Computed values

[HSE06@PBE] zinc-blende AlP (F-43m), -1.2% biaxial strain in the (001) plane: theoretical energy gap = 2.21 eV [experiment: unstrained AlP (F-43m): band gap = 2.45 eV (300 K, indirect)]